anatase polymorph of TiO2 with 1 La and 1 V incorporated substitutionally at Ti sites for every 16 formula units, energetically most favorable arrangement found, stress-free cell (P1), referred to ideal anatase axes with a ≤ b, mechanically clamped single-domain response at 0 K by DFT-PBEsol (remark: the same calculation in r2SCAN+rVV10 missed its lab check; the cell is polar, so this may be a frozen ferroelectric's response) → min. principal dielectric constant (static) 30.7, middle eigenvalue of the static dielectric tensor 49.0, largest eigenvalue of the static dielectric tensor 55.4
rutile cell of 16 TiO2 formula units with 1 Ti replaced with Er and 1 H inserted interstitially, most stable configuration found, fully relaxed cell, P1 symmetry, parent rutile axes a ≤ b, monodomain response at 0 K and fixed strain by DFT (LDA) (remark: the same calculation in r2SCAN+rVV10 missed its lab check; the rutile cell can't hold a distortion that may lower it; the cell is polar, so this may be a frozen ferroelectric's response; undoped rutile TiO2 comes out much too soft) → min. principal dielectric constant (static) 137, middle eigenvalue of the static dielectric tensor 170, largest eigenvalue of the static dielectric tensor 262
a (101) superlattice of rutile TiO2 and SnO2, 1 and 3 cation planes in turn, stress-free, space group Pc, the ideal rutile cell's axes, single domain at 0 K and fixed strain by r2SCAN+rVV10 with PBEsol's Born charges and ε∞ (remark: this method missed its lab check; undoped rutile TiO2 comes out much too soft) → min. principal dielectric constant (static) 14.4, middle eigenvalue of the static dielectric tensor 25.4, largest eigenvalue of the static dielectric tensor 32.6
perovskite-phase BaTiO3 with La occupying 2 of the Ba sites and Sc occupying 2 of the Ti sites in 8 formula units, 1 SQS, σ = 0, Cm, a_pc ≤ b_pc ≤ c_pc, monodomain, 0 K, clamped lattice by r2SCAN+rVV10 with PBEsol's Born charges and ε∞ (remark: this method missed its lab check; the cell is polar, so this may be a frozen ferroelectric's response) → min. principal dielectric constant (static) 35.7, middle eigenvalue of the static dielectric tensor 56.9, largest eigenvalue of the static dielectric tensor 70.4